Compound; Symmetry; Case; Theory; Remark; Result
V_O–H complex near the Al2O3/GaN(0001) interface; -; interface 2 between GaN (N face, (000-1)) and amorphous Al2O3, 1.1 Å into the Al2O3; DFT-HSE06; "one site in one model; the passivant doesn't stay bonded at the defect; its depth differs with its charge"; "net spin magnetic moment in charge state 0 1 μ_B; length of the shortest bond formed by the H atom, with N, charge state 0 1.037 Å; IAO atomic charge of H for the defect in charge state 0 0.27 e; largest atomic Hirshfeld spin population, on Ga, charge state 0 0.24 μ_B"
non-polar orthorhombic (Pbcn) ZrO2 with Se on 6.25% of the anion sites; -; no applied stress or strain, modeled with a Zr32O60Se4 cell; r2SCAN+rVV10; -; "average QTAIM atomic charge of Zr 2.65 e; average QTAIM atomic charge of O -1.34 e; average QTAIM atomic charge of Se -1.09 e"
gas-phase ligand exchange via proton transfer Ga(CH3)3 + CH3C(O)OH → Ga(CH3C(O)O)(CH3)2 + CH4; -; -; CCSD(T)//ωB97X-D3(BJ); "the same calculation in ωB97M-V missed its lab check on activation energies; its basis overbinds saddles with such heavy atoms, so the barrier is probably too low"; enthalpic barrier at 298 K from infinitely separated reactants along the singlet reaction path -30.5 kJ/mol
Ge(100)-(2×1), with one H on each dimer atom; -; etch step (*Ge)2(*GeH)Ge(OH) + HF(g) → (*Ge)2GeF(OH) + *GeH2 (HF breaking the Ge-Ge dimer bond), 1.28 nm² cell; HSE06-D3(BJ)//r2SCAN+rVV10 with a ωB97M-V cluster correction; r2SCAN+rVV10 missed its lab check on barriers; "E(TS) − E(adsorbed reactants) 1.64 eV; transition state energy ETS referenced to the free reactants 1.04 eV; backward activation energy Ea,b 1.70 eV"
monoclinic HfO2; P21/c; interstitial Li next to Mg at the Hf position, charge 0, spin 1/2, about C1 symmetry, nucleus: O with 1 Li at 2.18 Å, 2 Hf at 2.18 to 2.25 Å and 1 Mg at 2.26 Å, with the most spin; DD-PBE0 on HSE06 geometries; this charge is never the stable one; "isotropic hyperfine interaction with the oxygen-17 nucleus -40.9 MHz; anisotropic ¹⁷O hyperfine coupling constant b (A∥ = a + 2b) -121 MHz; e²qQ/h for ¹⁷O -14.4 MHz; spin-up minus spin-down electron count in the atom's Voronoi cell 0.812 electrons"
splitting of surface-bound SiH3Cl into adsorbed SiH3 and one chlorine adatom on the silicon-terminated (110) face of Mo3Si precovered with 7.4 bromine atoms per square nanometer; -; 1.35 nm² surface supercell; harmonic transition-state theory on RPBE//rev-vdW-DF2; "the layer rearranges into a higher form than its reference, and a lower one may exist; an adsorbed state may be short-lived"; log₁₀(k_−1/s⁻¹), reverse step, per site with θ = 1 for each reacting adsorbate, T = 300 °C 12.7
Si dangling bond (backed by two Si and one Ge) with added O near the interface of SiO2 on Si0.5Ge0.5(001) strained to Si; -; z = 0.8 Å into Si0.5Ge0.5, with z = 0 at interface 2; HISS; "one site in one model; shallow levels aren't counted; a lower structure may be missing; the passivant also bonds to other atoms"; charge state stable throughout the band gap of Si0.5Ge0.5 -1 e
clean (111) surface of aluminum; -; "Cl atom (in Cl3W; bonded to W, and to Al of the surface; one of 3 alike) of the adsorbed product of the step WCl4* → WCl3* + Cl* (earlier: WCl5 dissociates at its bond to Cl), surface coverage 0.91 nm⁻²"; PBEsol ΔSCF on r2SCAN+rVV10 geometries; "not checked against measurements; the product may have lower forms"; Cl 2p3/2 binding energy shift relative to Cl bonded to H in gas-phase HCl (work function of the adsorbate-free surface added) -4.26 eV
180°-rotated stack of CdI2-type monolayer ZnBr2 on monolayer ZrSe2 with AbC AcB registry; -; stacking sequence read from the bottom up, capital letters denote anions, lattice-matched by strain; rev-vdW-DF2; "not checked against measurements; sensitive to the choice of valence shells"; d_int (distance between the layers' facing atomic planes) 3.131 Å
wurtzite Al0.67Sc0.33N with Ca on 8.33% of the cation sites and Hf on 8.33% of the cation sites; -; stress-free, one quasi-random Al24Sc16Hf4Ca4N48 cell, uniform polarization reversal through the layered hexagonal structure; HSE06 on r2SCAN+rVV10 geometries; -; calculated Eg (at the transition state) 2.21 eV
zircon (ZrSiO4); -; missing O atom next to La at the Zr position, charge -1, atom: Zr with 7 O at 2.09 to 2.28 Å, 2.3 Å from the defect; PBEsol ΔSCF on r2SCAN geometries; such values missed their lab check, which had only other elements; binding-energy shift of the Zr 3d photoemission peak from its position in the defect-free material -0.76 eV
hafnon (HfSiO4); -; Sn at the Hf position, charge -1, spin 1/2, about D2d symmetry, nucleus: O with 1 Si at 1.61 Å, 1 Hf at 2.17 Å and 1 Sn at 2.20 Å, 2.2 Å from the atom with the most spin, mean of 4 alike; r2SCAN on HSE06 geometries; "this charge is never the stable one; in a test radical the isotropic part was over 25% off the all-electron value"; "isotropic hyperfine interaction with the oxygen-17 nucleus -106 MHz; anisotropic ¹⁷O hyperfine coupling constant b (A∥ = a + 2b) -9.89 MHz"